Calculated properties

- SnCuO$_{2}$ in P4mm, #99, atomically thin sheet, 3L: PBE+D3(BJ) (remark: doubtful) cleavage energy 0.4 J m-2
- GaAl3O6 in R3: DFT-PBEsol a-axis length 4.832 Å, c-axis length 13.12 Å, mass per unit volume 4.631 g/cm^3, mean nearest-neighbor separation 1.873 Å, average distance from Al to its 6 nearest neighbors 1.921 Å
- SnGe$_{7}$Si$_{4}$ in P3m1, #156: GFN1-xTB (tight binding) C44 23.03 GPa, Hill-averaged Poisson ratio 0.337, empirically predicted hardness H$_{V}$ 3.963 GPa
- SnPb$_{4}$Se$_{5}$ in I4/mmm, #139, (100)-oriented surface, 8.6 Å thick layer: DFT-PBEsol electron affinity (EA) 3.8 eV
- BiSbS$_{3}$, Pb at the Bi position ($\mathrm{Pb_{Bi}}$) in a sheet, 1 in every 4 substituted: DFT-r2SCAN energy of substitution 0.3 eV
- SiGeN2O in P21: MACE-MPA-0 (machine-learned potential) volume per atom 13 Å^3/atom
- Ga$_{2}$TeSe in P$\bar{3}$m1, #164, atomically thin sheet, 3L: DFT (LDA) (remark: doubtful) ionization energy 5.0 eV
- hexagonal diamond elemental tin in P6$_{3}$/mmc, #194, (0001)-oriented surface, H-passivated thin film, t = 7.6 Å: vdW-DF-C09 surface energy referenced to the bulk and molecular H$_{2}$ 0.411 J m-2